r²SCAN run on Mg4ScNb3N8 [R-3m] finished: Nb–N nearest-neighbor distance = 2.14 Å, Mg–N nearest-neighbor distance = 2.19 Å, Sc–N nearest-neighbor distance = 2.19 Å
r²SCAN+rVV10 run on C14H14B2CuN2O8S4 [P-1] finished: H–O nearest-neighbor distance = 0.97 Å, N–H nearest-neighbor distance = 1.04 Å, H–C nearest-neighbor distance = 1.08 Å, C–O nearest-neighbor distance = 1.23 Å, B–O nearest-neighbor distance = 1.35 Å, closest C–C contact distance = 1.38 Å
r²SCAN run on Ti6Co5 [Cmmm] finished: Ti–Co nearest-neighbor distance = 2.52 Å
r²SCAN run on CuAg2Zn3 [C2/m] finished: Cu–Zn nearest-neighbor distance = 2.60 Å, Ag–Zn nearest-neighbor distance = 2.67 Å
r²SCAN+U run on Ba3Ti4O9 [C2] finished: Ti–O nearest-neighbor distance = 1.96 Å, Ba–O nearest-neighbor distance = 2.63 Å
r²SCAN run on BaPd4In4 [I4/m] finished: Pd–In nearest-neighbor distance = 2.66 Å, Ba–Pd nearest-neighbor distance = 3.39 Å
r²SCAN run on Bi3Mg2Nb3O14 [R-3m] finished: Mg–O nearest-neighbor distance = 1.95 Å, Nb–O nearest-neighbor distance = 1.96 Å, Bi–O nearest-neighbor distance = 2.36 Å
r²SCAN+U run on CaLa2CoO6 [P2_1/c] finished: Co–O nearest-neighbor distance = 1.88 Å, Ca–O nearest-neighbor distance = 2.24 Å, La–O nearest-neighbor distance = 2.42 Å
r²SCAN run on VCrRu [P3m1] finished: Cr–Ru nearest-neighbor distance = 2.54 Å, V–Ru nearest-neighbor distance = 2.54 Å, V–Cr nearest-neighbor distance = 2.56 Å
r²SCAN+rVV10 run on ordered Rb0.5K1.5InCl3 [C2/m] finished: K–Cl nearest-neighbor distance = 3.08 Å, In–Cl nearest-neighbor distance = 3.17 Å, Rb–Cl nearest-neighbor distance = 3.23 Å
r²SCAN run on Lu2PuO6 [Immm] finished: Pu–O nearest-neighbor distance = 2.13 Å, Lu–O nearest-neighbor distance = 2.25 Å
r²SCAN run on Ca4IrSb [C2/c] finished: Ca–Ir nearest-neighbor distance = 2.89 Å, Ca–Sb nearest-neighbor distance = 3.26 Å
r²SCAN run on Rb2SrCuF6 [I4/mmm] finished: Cu–F nearest-neighbor distance = 1.89 Å, Sr–F nearest-neighbor distance = 2.35 Å, Rb–F nearest-neighbor distance = 3.08 Å
r²SCAN run on Sc2Pd2In [Immm] finished: closest Pd–Pd contact distance = 2.59 Å, Sc–Pd nearest-neighbor distance = 2.72 Å, Pd–In nearest-neighbor distance = 2.74 Å
r²SCAN+rVV10 run on Fr2Cu2TiTe4 [C222] finished: Cu–Te nearest-neighbor distance = 2.62 Å, Ti–Te nearest-neighbor distance = 2.62 Å, Fr–Te nearest-neighbor distance = 3.91 Å
r²SCAN run on Mg6ZnAl2 [P-62m] finished: Mg–Zn nearest-neighbor distance = 2.76 Å, Mg–Al nearest-neighbor distance = 2.91 Å